Computed values

Task: estimate the r2SCANh result for AgIn(SO4)2 [C2/m].
Answer: volume 13.5 Å^3/atom

Q: What does HSEsol give for Cu16Zn7InSn8PTe7Se24 [Cm]?
A: The theoretical density is 5.80 g cm⁻³ and the decomposition energy (negative if stable) is 29 meV atom⁻¹.

Q: What does derived from HSE06, and from the study of self-trapping (r2SCAN+rVV10, with the carrier's self-interaction removed), with any spin-orbit correction give for CsPS4 [C2221]?
A: The theoretical Eg (incl. any SOC shift) − STH level depth is 2.73 eV.

Q: What does r2SCAN+rVV10 give for CsTlI4 [P21/c]?
A: The volume is 45.9 Å^3/atom.

Task: estimate the r2SCAN result for the Ta3Ru8Al3Sn2(321) surface [Pm-3m].
Answer: surface formation energy 2.68 J m⁻²

Task: estimate the r2SCAN, with faces that a learned potential relaxed and DFT didn't result for KIr2HgPb5 [I4/mcm] (face: (0 0 1)).
Answer: 5 nm particle formation energy from slabs optimized with a machine learning potential rather than DFT 0.101 eV atom⁻¹

Task: estimate the r2SCAN result for Na8GdGa6Ge5O24(CH4)(BH4) [P2].
Answer: shear modulus 16 GPa and elastic modulus 41 GPa

Task: estimate the r2SCAN result for CsRh6Al4Te2 [P4/mmm].
Answer: volume 18.9 Å^3/atom

Q: What does r2SCAN give for the Cs2KB6O10Br(010) surface [Cm]?
A: The surface formation energy is 0.89 J m⁻².

Q: What does r2SCAN give for CaLaAl3O7 [P21]?
A: The magnetization M is 0.00 Bohr magnetons per atom.

Task: estimate the r2SCAN result for NbO(AsO4) [P212121].
Answer: formation energy per atom -2.10 eV atom⁻¹

Task: estimate the r2SCAN result for zircon-type TaBO4.
Answer: formation energy per atom -2.93 eV atom⁻¹

Q: What does r2SCAN give for Zr5Sn3 [P63/mcm]?
A: The magnetization M is 0.00 Bohr magnetons per atom.

Task: estimate the HSE06 result for ThMg2P2 [P-3m1].
Answer: theoretical energy band gap 0.00 eV

Q: What does HSE06 give for Ta3SbO9 [Pnma]?
A: The theoretical energy band gap is 3.41 eV.

Q: What does G₀W₀@r2SCAN give for SnP2O7 [P63/m]?
A: The theoretical G0W0 band gap is 8.03 eV.